Simulation summary

r2SCAN+rVV10 predicts that a neutral tellurium vacancy in BaCa4Te5 in R-3m, #166 (Te-rich conditions) has a defect formation enthalpy ΔHf of 4.39 eV.
r2SCAN meta-GGA gives a neutral oxygen vacancy in TaO(AsO4) in Pnma, #62 (O-rich conditions) a defect formation enthalpy ΔHf of 2.36 eV.
r2SCAN+rVV10 predicts that a neutral oxygen vacancy in Na5Fe4(AsO4)5(SeO4) in I-4c2, #120 (O-rich conditions) has a defect formation enthalpy ΔHf of 1.00 eV.
r2SCAN meta-GGA gives a neutral Pd vacancy in PdSn2 in Pm-3m (Pd-rich) a defect formation enthalpy ΔHf of 0.68 eV.
r2SCAN+U predicts that a neutral oxygen vacancy in kagome-staircase nickel orthovanadate (O-rich conditions) has a defect formation enthalpy ΔHf of 4.98 eV.
HSE06+D3 predicts that a neutral selenium vacancy in LuGeSe3 in R-3, #148 (Se-rich conditions) has a defect formation enthalpy ΔHf of 2.63 eV.
r2SCAN meta-GGA gives a neutral oxygen vacancy in Sr2IrTaO6 in P21/c, #14 (O-rich conditions) a defect formation enthalpy ΔHf of 4.65 eV.
r2SCAN+U gives a neutral oxygen vacancy in CoZr4(AsO4)6 in R-3, #148 (O-rich conditions) a defect formation enthalpy ΔHf of 2.47 eV.